Crystal, Method, Remark, Terrace hopping rate per path at 25 °C [s⁻¹], Terrace hopping rate per path at 100 °C [s⁻¹]
a single Au adatom at an A step (with a square microfacet) of Pd(111), transition-state theory on r2SCAN+rVV10 with PBEsol's prefactor, this method missed its lab check on barriers; the slab's magnetism may be an artefact, 8.4e+09, 2.3e+10